At the optB88-vdW//r2SCAN+rVV10 level, H2 adsorbed on amorphous SiO2 with 4.1 OH per nm², carrying the product of O-H* + Mo(NtBu)2(NMe2)2 → O-Mo(NtBu)2(NMe2)* + HNMe2 (1.45 nm² cell) (remark: not checked against measurements; one patch of a glass that a learned potential made; the slab has a lower form) shows an E$_{ads}$ of the molecule (negative = bound) of -0.10 eV.
According to rev-vdW-DF2//r2SCAN+rVV10, tricarbonyl(cycloheptatriene)molybdenum adsorbed on a full inhibitor layer of acetylacetone (enol) (bound by Hacac → C5H7O2* + ½ H2; 2.7 per nm²) on W (110), bare (A = 1.48 nm² per cell) (remark: not checked against measurements) has an E$_{ads}$ of the molecule (negative = bound) of -0.53 eV.
At the optB88-vdW//r2SCAN+rVV10 level, TiCl4 adsorbed on a full inhibitor layer of acetic acid (bound by AcOH → C2H3O2* + ½ H2; 7.6 per nm²) on Ru (0001), bare (A = 1.57 nm² per cell) (remark: not checked against measurements; the adsorbed precursor is ionized, so this holds only at about one per cell) shows an E$_{ads}$ of the molecule (negative = bound) of -0.79 eV.
According to r2SCAN+rVV10, trimethoxy(phenyl)silane adsorbed on a-Si$_3$N$_4$ with an areal density of 4.3 per nm² for NH$_2$ and 4.3 per nm² for NH (A = 1.16 nm² per cell) (remark: not checked against measurements; one patch of a glass that a learned potential made; the reference surface relaxed to a lower form; the slab has a lower form) has an E$_{ads}$ of the molecule (negative = bound) of -0.99 eV.
According to rev-vdW-DF2//r2SCAN+rVV10, tetrakis(dimethylamido)hafnium adsorbed on a full inhibitor layer of trimethoxy(propyl)silane (bound by Si(nPr)(OMe)3 + H* → SiC5H13O2* + CH4O; 1.8 per nm²), less one molecule per cell, on O-terminated TiN(111) with 1 ML O on the sites of the next N layer and H on 1/3 of the O atoms (A = 1.62 nm² per cell) (remark: not checked against measurements) has an E$_{ads}$ of the molecule (negative = bound) of -0.90 eV.